DFT-PBEsol gives Ag substituting for Cd (site 2 of 3) in Cd3Zn4Te7 [R3m] (1 in 9) (remark: doubtful) a calculated widest gap near the Fermi level of 0.508 eV.